When CdMg2S2Se (R3m) is calculated with PET-OMAD-S (machine-learned potential), the VRH shear modulus G is 15.94 GPa, the Hill Young's modulus E<sub>H</sub> is 43.48 GPa, the C<sub>11</sub> is 76.17 GPa, the C<sub>12</sub> is 44.85 GPa, the C<sub>13</sub> is 38.57 GPa and the C<sub>33</sub> is 82.92 GPa.